DFT results

[ωB97X-D3(BJ)] vapor-phase conversion of RhF6 to Rh(N(CH3)2)F5 by ligand exchange with SiH3N(CH3)2 (byproduct SiH3F): d(Rh-F) for the reacting bond of reactant 1 = 1.81 Å, Mayer bond order of the first reactant's reacting rhodium–fluorine bond = 0.90, Hirshfeld stockholder charge of the first reactant's rhodium atom = 1.05 e, reacting Si-N bond distance in reactant 2 = 1.72 Å, MBO(Si–N) for the reacting bond in the second reactant = 1.11, Hirshfeld charge of the silicon atom in the second reactant = 0.34 e